Computed values

beta-Mn-type Al2CMo3, neutral Mo vacancy, pure-element reservoirs, 24-atom supercell
functional: PET-MAD-S 1.6 (machine-learned potential)
formation energy: 1.96 eV